r²SCAN run on ZnBe2N2 (space group R-3m) finished: average energy of the polar LO modes = 75 meV, electronic dielectric constant used for the polaron calculation = 6.36, static relative permittivity εs entering the polaron model = 11.5